Calculated properties

Within PBEsol+DMFT, NiTi (space group P21/m) is found to have a largest lasting moment of a d shell in the paramagnet of 0.114 μB, a largest instantaneous moment of a d shell of 1.630 μB and a mass enhancement of the quasiparticles of 1.208.
Within PBEsol+DMFT, RuC2 (space group Pmmn) is found to have a largest lasting moment of a d shell in the paramagnet of 0.237 μB, a largest instantaneous moment of a d shell of 1.602 μB and a mass enhancement of the quasiparticles of 1.280.
MnW2Ti (space group P4/nmm) was studied in PBEsol+DMFT, where its largest lasting moment of a d shell in the paramagnet equals 0.160 μB, its largest instantaneous moment of a d shell equals 1.895 μB and its mass enhancement of the quasiparticles equals 1.139.
Within PBEsol+DMFT, AlV3 (space group Pm-3n) is found to have a largest lasting moment of a d shell in the paramagnet of 0.459 μB, a largest instantaneous moment of a d shell of 1.942 μB and a mass enhancement of the quasiparticles of 1.414.
Within PBEsol+DMFT, ZnNb3 (space group Pm-3n) is found to have a largest lasting moment of a d shell in the paramagnet of 0.193 μB, a largest instantaneous moment of a d shell of 1.758 μB and a mass enhancement of the quasiparticles of 1.151.
Within PBEsol+DMFT, ordered CoZnSn0.5Ge0.5 (space group Amm2) (1 + 1 superlattice) is found to have a largest lasting moment of a d shell in the paramagnet of 0.149 μB, a largest instantaneous moment of a d shell of 1.339 μB and a mass enhancement of the quasiparticles of 1.294.
Within PBEsol+DMFT, CuF2 (space group P4_2/mnm) is found to have a largest lasting moment of a d shell in the paramagnet of 0.968 μB and a largest instantaneous moment of a d shell of 0.986 μB.
Within PBEsol+DMFT, ordered HfV2As0.5P0.5 (space group C2/m) (2 + 2 superlattice) is found to have a largest lasting moment of a d shell in the paramagnet of 0.211 μB, a largest instantaneous moment of a d shell of 1.895 μB and a mass enhancement of the quasiparticles of 1.254.
Sn2Co (space group I4/mcm) was studied in PBEsol+DMFT, where its largest lasting moment of a d shell in the paramagnet equals 0.163 μB, its largest instantaneous moment of a d shell equals 1.386 μB and its mass enhancement of the quasiparticles equals 1.343.
Within PBEsol+DMFT, ordered Fe2Rb0.5K0.5Se2 (space group P4/nmm) (2 + 2 superlattice) is found to have a largest lasting moment of a d shell in the paramagnet of 2.655 μB and a largest instantaneous moment of a d shell of 2.842 μB.
NbWB4 (space group R3m) (1 + 1 superlattice) was studied in PBEsol+DMFT, where its largest lasting moment of a d shell in the paramagnet equals 0.000 μB, its largest instantaneous moment of a d shell equals 1.677 μB and its mass enhancement of the quasiparticles equals 1.030.
GaNiPdPt (space group Pmmm) was studied in PBEsol+DMFT, where its largest lasting moment of a d shell in the paramagnet equals 0.447 μB, its largest instantaneous moment of a d shell equals 1.036 μB and its mass enhancement of the quasiparticles equals 2.076.
Within PBEsol+DMFT, NbTaZrN (space group P4mm) (1 + 1 superlattice) is found to have a largest lasting moment of a d shell in the paramagnet of 0.153 μB, a largest instantaneous moment of a d shell of 1.734 μB and a mass enhancement of the quasiparticles of 1.052.
Within PBEsol+DMFT, Ga2PtPdLa2N2 (space group P2_1/m) (2 + 2 superlattice) is found to have a largest lasting moment of a d shell in the paramagnet of 0.005 μB, a largest instantaneous moment of a d shell of 0.743 μB and a mass enhancement of the quasiparticles of 1.004.
Within PBEsol+DMFT, L12 Zn3Ti is found to have a largest lasting moment of a d shell in the paramagnet of 0.483 μB, a largest instantaneous moment of a d shell of 1.841 μB and a mass enhancement of the quasiparticles of 1.329.
CoSi (space group Pnma) was studied in PBEsol+DMFT, where its largest lasting moment of a d shell in the paramagnet equals 0.177 μB, its largest instantaneous moment of a d shell equals 1.336 μB and its mass enhancement of the quasiparticles equals 1.424.